Computed values

Task: estimate the r²SCAN result for allabogdanite (Fe2P) (space group Pnma) (transition: Curie).
Answer: energy of disordered spins above the order 109 meV per spin, share of their size that disordered spins keep 108 % and change of pressure as the spins disorder 2.3 GPa